Calculated properties

[isotropic Eliashberg theory in r2SCAN] trigonal Ti8N7 (P-3m1, #164): superconducting critical temperature T_c from the isotropic Eliashberg equations = 4.3 K
[isotropic Eliashberg theory in r2SCAN] trigonal YSc2Se3 (P-3m1, #164): superconducting critical temperature T_c from the isotropic Eliashberg equations = 8.8 K